According to DFT (r2SCAN), LiIrO$_2$ [#164] has a volume of 10 Å³/atom.

At the DFT (PBEsol) level, Sr$_2$YSbO$_6$ [#12] shows an elastic Debye temperature of 471.0 K.

At the DFT (PBEsol) level, Sn2Ge5Si [P3m1] (-1.5% uniaxial strain along [0001]) shows a calculated band gap of 0.0 eV.

At the DFT-LDA level, SnAs [#194] (at the lattice parameters of AlAs) shows a density of states within about 0.2 eV of the Fermi level of 0.272 states/eV per atom and a mean Fermi velocity of 10.01 10⁵ m/s.

According to BLYP, BaInSiF [#129] (remark: doubtful: it includes the strain energy of another functional's geometry) has an energy of formation of -1.6 eV/atom.

According to hybrid DFT (HSE06), Pb$_3$Si$_4$Ge [#6] has a volume of 27 Å³/atom.

At the MACE-MPA-0 (machine-learned potential) level, Ag$_2$FeSiS$_4$ [#42] shows a volume of 21 Å³/atom.

According to hybrid DFT (HSE06), TaNiSi [#216] (at 20 gigapascals) has a calculated band gap of 0.0 eV.

At the DFT (PBEsol) level, RaGaO6I [P312] shows a mean electron mass of 0.49 m_e.

According to DFT (PBEsol), Sr$_2$LaNbO$_6$ [#12] has a hole mass (harmonic mean over directions) of 3.201 m_e, a shear modulus (Hill average) of 46.23 GPa, a Young's modulus (Hill average) of 124.1 GPa, a highest zone-centre vibration of the computed cell of 747.6 cm⁻¹, a Poisson's ratio (Hill average) of 0.342 and a longitudinal speed of sound in a polycrystal of 5.864 km/s.

According to DFT (PBEsol), BaCaAuGa [#160] (at the lattice parameters of BaCaIrGa) has a calculated band gap of 0.0 eV.

At the SCAN+rVV10 level, Sr$_2$NiCu [#160] shows an energy of formation of 0.0 eV/atom.